Within PBE+D3(BJ), As2Te3 (space group C2/m) (+0.8% uniaxial strain along [100]) is found to have a lowest zone-center optical phonon frequency (negative if imaginary) of 46.94 cm^-1.
CrZrN2 (space group P4/mmm) (on the lattice of ZrTiN2) was studied in DFT-PBEsol, where its lowest zone-center optical phonon frequency (negative if imaginary) equals 158.1 cm^-1.
Within PET-OMat-S (machine-learned potential), TiN (+0.75% biaxial strain in the (001) plane) is found to have a lowest zone-center optical phonon frequency (negative if imaginary) of 466.3 cm^-1.
Rh3LaB (space group Pm-3m) (+0.75% uniaxial strain along [001]) was studied in DFT-PBEsol, where its lowest zone-center optical phonon frequency (negative if imaginary) equals 90.06 cm^-1.
Within DFT-PBE, ordered Mg0.25Zn0.75O (space group Pmm2) (+0.75% biaxial strain in the (001) plane) is found to have a lowest zone-center optical phonon frequency (negative if imaginary) of 100.8 cm^-1.
Within DFT-PBEsol, Mo2VSc (space group P2/m) (+1.5% biaxial strain in the (010) plane) is found to have a lowest zone-center optical phonon frequency (negative if imaginary) of 121.8 cm^-1.
WTiC (space group P3m1) (at 10 GPa) was studied in PET-MAD-S 1.6 (machine-learned potential), where its lowest zone-center optical phonon frequency (negative if imaginary) equals 183.9 cm^-1.
ordered SnS0.5Se0.5 (space group Pmn2_1) (at 1.5 GPa) was studied in rVV10, where its lowest zone-center optical phonon frequency (negative if imaginary) equals 33.71 cm^-1.
Sb2Se2Te (space group R-3m) (+2% biaxial strain in the (0001) plane, other dimensions held) was studied in DFT (LDA), where its lowest zone-center optical phonon frequency (negative if imaginary) equals 56.09 cm^-1.
hexagonal LaBr3 (+2.4% biaxial strain in the (0001) plane) was studied in DFT-PBEsol, where its lowest zone-center optical phonon frequency (negative if imaginary) equals 67.69 cm^-1, its mean high-frequency relative permittivity equals 4.534, its orientationally averaged refractive index in the long-wavelength limit equals 2.129 and its double refraction (n_e − n_o) equals 0.112. When LaBr3 (P63/m) is measured, the refractive index is 2.05 (Ce-doped).
Within PET-OMAD-S (machine-learned potential), cubic SrTiO3 (space group Pm-3m) (+2.4% biaxial strain in the (110) plane) is found to have a lowest zone-center optical phonon frequency (negative if imaginary) of -191.5 cm^-1.
Within MACE-MPA-0 (machine-learned potential), Hf2TiC2N (space group I4mm) is found to have a lowest zone-center optical phonon frequency (negative if imaginary) of 128.4 cm^-1.
Within DFT-PBEsol, BeLiSb (space group P6_3mc) is found to have a lowest zone-center optical phonon frequency (negative if imaginary) of 93.76 cm^-1.
A two-dimensional structure of BP was studied in DFT (LDA), where its lowest zone-center optical phonon frequency (negative if imaginary) equals 304.6 cm^-1.
Ge2GaSb3Te4Se4 (space group Cm) was studied in PET-OMAD-S (machine-learned potential), where its lowest zone-center optical phonon frequency (negative if imaginary) equals -72.23 cm^-1.
fluorite-type CoSi2 (space group Fm-3m) (-3% biaxial strain in the (001) plane, other dimensions held) was studied in DFT-r2SCAN, where its lowest zone-center optical phonon frequency (negative if imaginary) equals 361.1 cm^-1.